Compound	Case	Method	Remark	Result
adsorbate-free Si(001)-2×1 with SB steps in the rebonded configuration	reaction SiH4(g) → SiH3* + H* (dissociative adsorption) at the two atoms of the upper terrace's last dimer (bare Si and bare Si), 4.73 nm² cell	HSE06-D3(BJ)//r2SCAN+rVV10	not checked against measurements; the steps were kept buckled, though a level form with spins is lower in some methods	adsorption energy of the reactant before it reacts (negative values mean binding) -0.56 eV; energy of the product relative to the separated reactants -2.24 eV
hydroxylated (101) face of α-cristobalite (SiO₂) bearing 4.9 Q³ silanols per nm²	etch step (*O)3Si(OCH3) + HF(g) → (*O)2SiF(OCH3) + *OH (HF breaking the Si-O back bond), 1.63 nm² cell	rev-vdW-DF2//r2SCAN+rVV10	not checked against measurements	ΔE_ads prior to reaction (< 0 when bound) -0.70 eV; E(product) − E(separated reactants) 0.36 eV; ΔE_rxn (separated reactants → product, best site found) -0.31 eV
hydrogen-covered silicon (001) 2×1 surface	reaction SiCl2(g) + H* → SiHCl2* (insertion in a surface bond) at a surface Ge atom next to Si, 2.36 nm² cell	r2SCAN+rVV10	not checked against measurements	adsorption energy of the reactant before it reacts (negative values mean binding) -0.64 eV; energy of the product relative to the separated reactants -2.17 eV